Simulation summary

According to optB88-vdW//rev-vdW-DF2, the bond-breaking step CHC* → C2* + H* on oxygen-precovered ruthenium (10-15), 8.9 O nm⁻² (lateral cell area: 1.35 nm²) (remark: the same calculation in rev-vdW-DF2 missed its lab check on clean surfaces' barriers; the layer rearranges into a higher form than its reference, and a lower one may exist; the search may have missed a lower arrangement of the layer) has an Ea from the adsorbed reactant of 0.95 eV, an activation barrier for the back reaction starting from separately adsorbed products of 0.16 eV and a coverage-induced shift of the transition-state energy from its clean-surface value, both relative to the gas phase of 1.13 eV. According to r2SCAN+rVV10//rev-vdW-DF2, the reaction Ir(C2H4)2(Cp)* → Ir(C2H4)(Cp)* + C2H4* on Ir(211) precovered with 7.7 NH per nm² (1.82 nm² cell) (remark: the same calculation in rev-vdW-DF2 missed its lab check on clean surfaces' barriers; an adsorbate's ring lies on the surface, and has nearly left its metal; the barrier may be too high, as the path starts above the reactants' lowest state; DFT didn't follow the whole path) has an Ea from the adsorbed reactant of 0.74 eV. According to optB88-vdW//rev-vdW-DF2, the reaction Rh(CH2CHCHCH2)(Cp)* → Rh(CH2CHCCH2)(Cp)* + H* on Rh(211) precovered with 7.9 NH per nm² (lateral cell area: 1.78 nm²) (remark: the same calculation in rev-vdW-DF2 missed its lab check on clean surfaces' barriers) has an Ea from the adsorbed reactant of 0.88 eV and a transition-state energy relative to the gas-phase reactant of -0.27 eV. At the rev-vdW-DF2 level, the formation of N(CH3)2* and NH2* from (CH3)2NNH2* on molybdenum (110) precovered with (CH3)3CN at an areal density of 2.9 × 10¹⁴ cm⁻² (lateral cell area: 1.75 nm²) (remark: this method missed its lab check on clean surfaces' barriers) shows an Ea from the adsorbed reactant of 0.34 eV. At the rev-vdW-DF2 level, the surface reaction CH3C(C)CH_ads → CH3CC_ads + CH_ads at the Al/Ru-terminated (110) surface of RuAl (remark: this method missed its lab check) shows an Ea from the adsorbed reactant of 0.75 eV. At the RPBE//rev-vdW-DF2 level, CuI* decomposition into Cu* + I* on aluminum-terminated θ-CuAl2(001) with 21.9 Cu per nm² already adsorbed (lateral cell area: 1.46 nm²) (remark: the surface itself rearranges; the layer rearranges into a lower form than its reference; an adsorbed state may be short-lived; it may split as it lands; the layer has a lower arrangement that the search missed; the barrier may be far too high, as the path may not begin at the reactant's lowest pose; counts from the reactant's rearranged layer; the top may be too high, as its layer is in a higher form than the reactant's; the layer is metastable; the top lies below the separated reactants or products) shows an Ea from the adsorbed reactant of 0.79 eV.